Computed values

formula, space group, case, method, remark, result
H* + Ta(C2H5)Br4* → C2H6* + TaBr4* on Al-terminated Al3Ta(110), -, -, harmonic transition-state theory on r2SCAN+rVV10//rev-vdW-DF2, the same calculation in rev-vdW-DF2 missed its lab check on barriers; a lower minimum lies just before the saddle, "lg(k_f/s⁻¹) at 200 °C, site-normalised, unit coverages 8.3; lg(k_f/s⁻¹) at 300 °C, site-normalised, unit coverages 9.2; lg(k_f/s⁻¹) at 400 °C, site-normalised, unit coverages 9.7"
self-trapped-hole peroxide state (q = +2) in a-In-Ga-Zn-O with In:Ga:Zn = 1:3:6, -, "within a few Å of an O site at E_V, initial d(O–Zn) = 1.87, 1.91, 1.92 Å", r2SCAN meta-GGA, "a learned potential made the glass; not checked against measurements, and a related check on crystals missed; one site in one model; the holes would rather be in the valence band", (+2/0) CTL below the CBM 1.87 eV; (+2/0) CTL above the VBM -0.68 eV
CH2C(CH2)OH* → CH2C(CH)OH* + H* on Ni(111), -, -, RPBE//rev-vdW-DF2, -, reaction barrier measured from the adsorbed reactant 0.57 eV
atomic cobalt adsorbed as a layer on Al/Co-terminated CoAl(110), -, 0.91 nm² of surface per periodic cell, rev-vdW-DF2, not checked against measurements; at best metastable in rev-vdW-DF2, "E_f per adsorbate at 19.7 nm⁻² (average, referenced to bulk Co) 0.40 eV"
P2* ⟶ 2 P* on TaSi2(10-12) with Si termination, -, -, rev-vdW-DF2, not checked against measurements; the surface itself rearranges, reaction energy with each species adsorbed separately -0.11 eV
surface reaction MoO(CH3)Cl3(ads) + H(ads) → MoOCl3(ads) + CH4(ads) on Mo(111), -, -, r2SCAN+rVV10//rev-vdW-DF2, "the same calculation in rev-vdW-DF2 missed its lab check; only an estimate, as no saddle converged; a reactant or product has no intact minimum; further bonds break past the saddle", activation energy relative to the separately adsorbed reactants 0.33 eV
BaSb2, "P21/m, #11", "r²SCAN geometry, b < a < c setting", DFT (PBEsol), "without dispersion, so weakly bound layers or chains may lie too far apart", "ρλ (constant λ, from direction-averaged σ) 135 ×10⁻¹⁶ Ω m²"
clean cobalt (0001) surface, -, "ordered monolayer of the phosphonic acid C8H19O3P (R-PO(OH)2 → RPO3H* + ½ H2, R = octyl), molecules packed at 3.81 per nm², 1 to a cell", rev-vdW-DF2, this kind of calculation missed its lab check; such changes were mostly too negative, coating-induced work function change -1.47 eV
Sr2PbGe2, Cmmm, "r2SCAN structure, axes a < c < b", PBEsol + Boltzmann transport with a constant mean free path, the same calculation in r2SCAN missed its lab check, 1/(e·abs(mean R_H)) at 295 K 2.61 ×10²² cm⁻³; Hall mobility per nanometre of carrier mean free path (T = 295 K) 1.10 cm²/(V s)
α-cristobalite SiO2(101) slab with single (Q3) silanols at a coverage of 4.9 nm⁻², -, "N atom (in C12H33N4Ti; bonded to 2 C and Ti; N-C 1.45 to 1.46 Å, N-Ti 1.90 Å; one of 2 alike) of reacted Ti(NEtMe)4 (turned into C12H33N4Ti (with H from the slab, on O)), adsorbed at an areal density of 0.61/nm²", r2SCAN+rVV10, other products may be lower, "height along the surface normal, measured from the adsorbate-free slab's topmost heavy atom 2.1 Å"
clean C54-TiSi2(001), -, "O atom (bonded to H and C, and to Ti of the surface) of intact adsorbed acetylacetone (enol), adsorbed at an areal density of 0.64/nm²", r2SCAN+rVV10, "the thin slab distorts; the surface is metastable, as it has a lower form", "oxygen–hydrogen bond length 0.97 Å; oxygen–carbon bond length 1.54 Å; O–Ti(surf) bond length 2.15 Å; height along the surface normal, measured from the adsorbate-free slab's topmost heavy atom 2.0 Å"
one Na atom on a free-standing octahedral (1T) PtS2 monolayer missing one S atom from its upper face, -, at the highest point of the minimum-energy path through the sheet, r2SCAN+rVV10, -, "z − z_mid, with z_mid the mid-plane of the sheet 0.16 Å; net atomic charge of Na from Bader analysis 0.81 e; local magnetic moment on the Na atom from Hirshfeld partitioning 0.03 μ_B; net magnetic moment (spin) 1 μ_B; nearest-neighbor Na–Pt distance 2.55 Å; nearest-neighbor Na–S distance 2.61 Å"
hydroxylated (0001) surface of wurtzite ZnO with 5.6 bridging OH groups per nm², -, "surface O atom (bonded to H and Zn, and to B of the adsorbate; 0.7 Å above the adsorbate-free surface's top heavy atom) beside reacted BCl3 (split into BCl (on O) and 2 × Cl (on Zn)), adsorbed at an areal density of 0.92/nm²", r2SCAN+rVV10, the slab has an unscreened polarization field; other products may be lower, oxygen–hydrogen bond length 0.96 Å; oxygen–zinc bond length 2.12 Å; bond length between surface O and adsorbate B 1.42 Å
rutile TiO2:Mg (1 Mg_Ti + 1 Mg_i per 8 f.u.), -, "lowest-energy arrangement identified, zero stress, space group P1, ideal rutile cell setting with a ≤ b", DFT-LDA, the same calculation in PBEsol on the r2SCAN+rVV10 structure missed its lab check, a-axis high-frequency permittivity ε_∞ 5.33; ε_∞ (E ∥ b) 5.19; c-axis electronic dielectric constant 6.27
otherwise H-covered Si(001)-2×1, -, "reaction H2O(g) → OH* + H* (dissociative adsorption; OH goes to the Si atom and H to the Ge atom) at the two atoms of one dimer (bare Si and bare Ge), 2.36 nm² cell", transition-state theory on rev-vdW-DF2//r2SCAN+rVV10, r2SCAN+rVV10 missed its lab check on barriers, "decadic logarithm of the rate per available site in 1/s, from the gas phase over the barrier, at 1 Torr and 400 °C 4.8; decadic logarithm of the rate per available site in 1/s, from the gas phase over the barrier, at 1 Torr and 600 °C 4.2; decadic logarithm of the rate per available site in 1/s, from the gas phase over the barrier, at 1 Torr and 800 °C 3.9; decadic logarithm of the rate per available site in 1/s, from the gas phase over the barrier, at 1 Torr and 1000 °C 3.7; log k (base 10, s⁻¹) referenced to the adsorbed state, T = 400 °C 10.7; log k (base 10, s⁻¹) referenced to the adsorbed state, T = 600 °C 11.1"
fluorine substituting for oxygen in amorphous indium zinc oxide with In:Zn = 5:1, -, "replacing O that was bonded to In at 2.08, 2.17, 2.28 and 2.29 Å, Fermi energy at the conduction band edge, with respect to ½F2 and ½O2", HSE06 (relaxed in HSE06), a learned potential made the glass; not checked against measurements; one site in one model; in a larger cell the conduction band may take its electrons, energy required to form the defect in charge state -1 -0.24 eV